Computed values

Within r2SCAN, PtPd<sub>3</sub>La<sub>2</sub>As<sub>4</sub> (space group P-4m2, no. 115) is found to have a nearest neighbours (Pd–As) of 2.48 Å, a nearest neighbours (Pt–As) of 2.58 Å and a nearest neighbours (La–Pd) of 3.32 Å.
Within r2SCAN, FeNa<sub>4</sub>H<sub>6</sub> (space group P4/mnc, no. 128) is found to have a nearest neighbours (Fe–H) of 1.63 Å and a nearest neighbours (Na–H) of 2.32 Å.